| Compound | Space group | Method | Result |
|---|---|---|---|
| Ca2Cu2Zn | Immm | GGA-PBEsol | shear modulus G 18 GPa; Young modulus 48 GPa |
| HfTaN3 | Ibca | r²SCAN | average volume per atom 12 Å^3/atom |
| Fe2GaSb | P-6m2, No. 187 | r²SCAN | heat of formation 0.2 eV/atom |
| SrBiAlTiO6 | R3, No. 146 | r²SCAN | heat of formation -2.9 eV/atom |
| BaPtSi | P213 | GGA-PBEsol | mass density 8.27 g cm⁻³; N(EF) 0.23 per eV per atom |
| Pb2ZnSi2O7 | P42/mnm, No. 136 | r²SCAN | heat of formation -2.2 eV/atom |
| Ba2MnPd2 | P-3m1, No. 164 | r²SCAN | magnetization M 0.0 μB/atom |
| Ca3InTe4 | Pm-3m, No. 221 | GGA-PBEsol | magnetization M 0.0 μB/atom |